First-principles data

orthorhombic GeMg2O4 (Fddd, No. 70) by DFT-r2SCAN -> average QTAIM charge of Mg 1.77 e, average QTAIM charge of Ge 2.40 e, average QTAIM charge of O -1.48 e
Rb2LaPaTe4 (P2/m) by r2SCAN+rVV10 -> average QTAIM charge of Rb 0.77 e, average QTAIM charge of La 1.71 e, average QTAIM charge of Pa 1.80 e, average QTAIM charge of Te -1.27 e
La2Pd3PtGa2 (P3m1) by DFT-r2SCAN -> average QTAIM charge of La 1.58 e, average QTAIM charge of Pd -0.81 e, average QTAIM charge of Pt -1.28 e, average QTAIM charge of Ga 0.27 e
orthorhombic intermetallic Sc5Ir2Au2 (Cmce, No. 64) by DFT-r2SCAN -> average QTAIM charge of Sc 1.60 e, average QTAIM charge of Ir -2.17 e, average QTAIM charge of Au -1.82 e
monoclinic intermetallic VRu3Ir (P2_1/m, No. 11) by DFT-r2SCAN -> average QTAIM charge of V 1.11 e, average QTAIM charge of Ru -0.16 e, average QTAIM charge of Ir -0.64 e
rhombohedral Li4Pt3O8 (lithium platinum oxide) (R-3m, No. 166) by DFT-r2SCAN -> average QTAIM charge of Li 0.90 e, average QTAIM charge of Pt 1.58 e, average QTAIM charge of O -1.04 e
hexagonal intermetallic La3Ni3Sn (P6_3/m, No. 176) by DFT-r2SCAN -> average QTAIM charge of La 1.23 e, average QTAIM charge of Ni -0.67 e, average QTAIM charge of Sn -1.69 e
K2RhTe3O12 (R-3m) by DFT-r2SCAN -> average QTAIM charge of K 0.92 e, average QTAIM charge of Rh 1.76 e, average QTAIM charge of Te 3.46 e, average QTAIM charge of O -1.16 e
monoclinic Li2CeAcSe4 (lithium cerium actinium selenide) (P2/m, No. 10) by r2SCAN+rVV10 -> average QTAIM charge of Li 0.91 e, average QTAIM charge of Ce 1.80 e, average QTAIM charge of Ac 1.97 e, average QTAIM charge of Se -1.40 e
Ce2Te7O17Br2 (P2/c) by DFT-r2SCAN -> average QTAIM charge of Ce 2.51 e, average QTAIM charge of Te 2.41 e, average QTAIM charge of Br -0.67 e, average QTAIM charge of O -1.21 e
MnZr3Se6 (R-3) by DFT-r2SCAN -> average QTAIM charge of Mn 1.09 e, average QTAIM charge of Zr 1.88 e, average QTAIM charge of Se -1.12 e
trigonal CSScZr (P-3m1, No. 164) by DFT-r2SCAN -> average QTAIM charge of Sc 1.74 e, average QTAIM charge of Zr 1.86 e, average QTAIM charge of C -2.21 e, average QTAIM charge of S -1.40 e
tetragonal intermetallic Hf4RhZn3 (P4/mmm, No. 123) by DFT-r2SCAN -> average QTAIM charge of Hf 1.23 e, average QTAIM charge of Rh -1.75 e, average QTAIM charge of Zn -1.06 e
triclinic C15H7F3N2OS (P-1, No. 2) by r2SCAN+rVV10 -> average QTAIM charge of C 0.32 e, average QTAIM charge of H 0.10 e, average QTAIM charge of O -1.18 e, average QTAIM charge of N -1.26 e, average QTAIM charge of S 0.15 e, average QTAIM charge of F -0.67 e
monoclinic As2CdF13H (P2_1/c, No. 14) by DFT-r2SCAN -> average QTAIM charge of Cd 1.62 e, average QTAIM charge of As 3.27 e, average QTAIM charge of H 0.76 e, average QTAIM charge of F -0.69 e
monoclinic KMgScTe3 (potassium magnesium scandium telluride) (P2_1/m, No. 11) by r2SCAN+rVV10 -> average QTAIM charge of K 0.82 e, average QTAIM charge of Mg 1.59 e, average QTAIM charge of Sc 1.71 e, average QTAIM charge of Te -1.37 e
Ca2NpIr3 (R-3m) by DFT-r2SCAN -> average QTAIM charge of Ca 1.34 e, average QTAIM charge of Np 0.91 e, average QTAIM charge of Ir -1.20 e
rhombohedral CmZnPO (R-3m, No. 166) by DFT-r2SCAN -> mean net atomic charge of curium from Bader analysis 1.96 e, average QTAIM charge of Zn 0.65 e, average QTAIM charge of P -1.26 e, average QTAIM charge of O -1.35 e
orthorhombic La3MnC3 (lanthanum manganese carbide) (Cmcm, No. 63) by DFT-r2SCAN -> average QTAIM charge of La 1.47 e, average QTAIM charge of Mn 0.55 e, average QTAIM charge of C -1.66 e
rock-salt CdSe by DFT-r2SCAN -> average QTAIM charge of Cd 0.92 e, average QTAIM charge of Se -0.92 e
Ni3Ge (Pmmn) by DFT-r2SCAN -> average QTAIM charge of Ni -0.06 e, average QTAIM charge of Ge 0.17 e
orthorhombic intermetallic Ni5RuRh6 (Cmmm, No. 65) by DFT-r2SCAN -> average QTAIM charge of Ni 0.19 e, average QTAIM charge of Ru 0.19 e, average QTAIM charge of Rh -0.19 e
monoclinic GeSc3Te2 (C2/c, No. 15) by DFT-r2SCAN -> average QTAIM charge of Sc 1.58 e, average QTAIM charge of Ge -1.99 e, average QTAIM charge of Te -1.37 e
orthorhombic LiAmTi2O6 (lithium americium titanium oxide) (Pmc2_1, No. 26) by DFT-r2SCAN -> average QTAIM charge of Li 0.91 e, average QTAIM charge of Am 2.11 e, average QTAIM charge of Ti 2.32 e, average QTAIM charge of O -1.28 e